DFT results

polar orthorhombic (Pca21) HfO₂ with Ga on 9.38% of the cation sites and V on 9.38% of the cation sites, stress-free, one quasi-random Hf26Ga3V3O64 cell by r²SCAN+rVV10 => effective coordination number of Ga 4.8, mean bond length of Ga 1.964 Å, effective coordination number of Hf 6.4, mean bond length of Hf 2.113 Å, effective coordination number of V 4.5, mean bond length of V 1.810 Å
ZB GaN containing 8.33% beryllium and 8.33% titanium (cation basis), stress-free, one quasi-random Ga40Be4Ti4N48 cell by r²SCAN+rVV10 => effective coordination number of Ga 4.0, mean bond length of Ga 1.942 Å, effective coordination number of Ti 4.0, mean bond length of Ti 1.919 Å, effective coordination number of Be 3.9, mean bond length of Be 1.812 Å